Calculations on In₅IrPr (space group P4/mmm, #123) with r2SCAN yield an interband ε2 (3 eV) of 15 and an interband ε2 (5 eV) of 7.4. Calculations on Ni₂ScB₄ (space group Immm, #71) with r2SCAN yield an interband ε2 (0.5 eV) of 34, an interband ε2 (0.75 eV) of 19, an interband ε2 (1 eV) of 20, an interband ε2 (1.25 eV) of 22, an interband ε2 (1.5 eV) of 28 and an interband ε2 (2 eV) of 18. Calculations on Mo₆Nb₂Ti (space group P-1, #2) with r2SCAN yield an interband ε2 (3 eV) of 20 and an interband ε2 (5 eV) of 18. With r2SCAN, we obtain for SrAg2Al (space group Pnma) an interband ε2 (0.5 eV) of 42, an interband ε2 (0.75 eV) of 42, an interband ε2 (1 eV) of 49, an interband ε2 (1.25 eV) of 34, an interband ε2 (1.5 eV) of 30 and an interband ε2 (2 eV) of 20. With r2SCAN, we obtain for ZrPd5Al (space group P4/mmm) an interband ε2 (0.5 eV) of 2.9, an interband ε2 (0.75 eV) of 4.0, an interband ε2 (1 eV) of 7.9, an interband ε2 (1.25 eV) of 9.3, an interband ε2 (1.5 eV) of 15 and an interband ε2 (2 eV) of 34. Calculations on InTaSe2 (space group P-6m2) with r2SCAN yield an interband ε2 (3 eV) of 8.7 and an interband ε2 (5 eV) of 11. With r2SCAN, we obtain for Ga₂RhMgBa (space group P4/mmm, #123) an interband ε2 (0.5 eV) of 6.8, an interband ε2 (0.75 eV) of 6.9, an interband ε2 (1 eV) of 9.0, an interband ε2 (1.25 eV) of 13, an interband ε2 (1.5 eV) of 15 and an interband ε2 (2 eV) of 15. Calculations on Cu₄As (space group I4/m, #87) with r2SCAN yield an interband ε2 (0.5 eV) of 35, an interband ε2 (0.75 eV) of 60, an interband ε2 (1 eV) of 38, an interband ε2 (1.25 eV) of 31, an interband ε2 (1.5 eV) of 29 and an interband ε2 (2 eV) of 20. Calculations on GaAuPd₂ (space group Fmmm, #69) with r2SCAN yield an interband ε2 (3 eV) of 12 and an interband ε2 (5 eV) of 6.3. With r2SCAN, we obtain for kappa-Co3AlC (space group Pm-3m) an interband ε2 (3 eV) of 8.5 and an interband ε2 (5 eV) of 8.1. With r2SCAN, we obtain for Ga₃Cu₂Hf (space group Cmmm, #65) an interband ε2 (3 eV) of 17 and an interband ε2 (5 eV) of 8.9. With r2SCAN, we obtain for GaW₂Si₃ (space group P4mm, #99) an interband ε2 (0.5 eV) of 30, an interband ε2 (0.75 eV) of 15, an interband ε2 (1 eV) of 13, an interband ε2 (1.25 eV) of 9.8, an interband ε2 (1.5 eV) of 7.7 and an interband ε2 (2 eV) of 7.7. With r2SCAN, we obtain for AlGa₂Ta (space group I-4m2, #119) an interband ε2 (0.5 eV) of 4.8, an interband ε2 (0.75 eV) of 8.8, an interband ε2 (1 eV) of 14, an interband ε2 (1.25 eV) of 13, an interband ε2 (1.5 eV) of 13 and an interband ε2 (2 eV) of 25. With r2SCAN, we obtain for Pd7Ag (space group Fm-3m) an interband ε2 (3 eV) of 9.0 and an interband ε2 (5 eV) of 5.0. Calculations on Y2FeB6 (space group Pbam) with r2SCAN yield an interband ε2 (0.5 eV) of 10, an interband ε2 (0.75 eV) of 15, an interband ε2 (1 eV) of 17, an interband ε2 (1.25 eV) of 18, an interband ε2 (1.5 eV) of 19 and an interband ε2 (2 eV) of 17. With r2SCAN, we obtain for Pt₅W (space group P-62m, #189) an interband ε2 (0.5 eV) of 128, an interband ε2 (0.75 eV) of 70, an interband ε2 (1 eV) of 64, an interband ε2 (1.25 eV) of 38, an interband ε2 (1.5 eV) of 34 and an interband ε2 (2 eV) of 34. With r2SCAN, we obtain for NiV₂B₂ (space group P4/mbm, #127) an interband ε2 (3 eV) of 20 and an interband ε2 (5 eV) of 7.9. With r2SCAN, we obtain for Au₄Ag₄Cu (space group I4/mmm, #139) an interband ε2 (0.5 eV) of 58, an interband ε2 (0.75 eV) of 33, an interband ε2 (1 eV) of 12, an interband ε2 (1.25 eV) of 5.6, an interband ε2 (1.5 eV) of 3.2 and an interband ε2 (2 eV) of 1.9. Calculations on AuSb2P (space group Pmm2) with r2SCAN yield an interband ε2 (0.5 eV) of 29, an interband ε2 (0.75 eV) of 49, an interband ε2 (1 eV) of 73, an interband ε2 (1.25 eV) of 44, an interband ε2 (1.5 eV) of 33 and an interband ε2 (2 eV) of 24. Calculations on Zr6Sn2P (space group P-62m) with r2SCAN yield an interband ε2 (0.5 eV) of 45, an interband ε2 (0.75 eV) of 44, an interband ε2 (1 eV) of 37, an interband ε2 (1.25 eV) of 35, an interband ε2 (1.5 eV) of 30 and an interband ε2 (2 eV) of 19. With r2SCAN, we obtain for GaCa₂N (space group Cmcm, #63) an interband ε2 (0.5 eV) of 23, an interband ε2 (0.75 eV) of 31, an interband ε2 (1 eV) of 9.7, an interband ε2 (1.25 eV) of 5.9, an interband ε2 (1.5 eV) of 7.5 and an interband ε2 (2 eV) of 13. Calculations on Sc5Si2Sb2 (space group Cmce) with r2SCAN yield an interband ε2 (3 eV) of 11 and an interband ε2 (5 eV) of 10. Calculations on Mg6Rh5Pt (space group Immm) with r2SCAN yield an interband ε2 (0.5 eV) of 38, an interband ε2 (0.75 eV) of 22, an interband ε2 (1 eV) of 14, an interband ε2 (1.25 eV) of 9.6, an interband ε2 (1.5 eV) of 10 and an interband ε2 (2 eV) of 13. With r2SCAN+rVV10, we obtain for InSb₃ (space group Amm2, #38) an interband ε2 (0.5 eV) of 108, an interband ε2 (0.75 eV) of 61, an interband ε2 (1 eV) of 46, an interband ε2 (1.25 eV) of 36, an interband ε2 (1.5 eV) of 38 and an interband ε2 (2 eV) of 29.